First-principles data

rev-vdW-DF2 run on Cu(iPr-amd) adsorbed on Al-terminated θ-CuAl2(001) precovered with 5.5 C2H5 per nm², 1.83 nm² cell, iPr-amd: N,N'-diisopropylacetamidinate (remark: the surface itself rearranges; the layer rearranges into a higher form than its reference, and a lower one may exist; an adsorbed state may be short-lived) finished: shortest adsorbate-surface Cu-Cu bond length = 2.37 Å, d_min(Cu–Al), adsorbate Cu to surface Al = 2.51 Å, d_min(N–Al), adsorbate N to surface Al = 1.95 Å, r_max(C–C), adsorbate-internal bonds = 1.55 Å, d_Cu–N of the adsorbed species = 1.96 Å, maximum C-N bond length within the adsorbate = 1.50 Å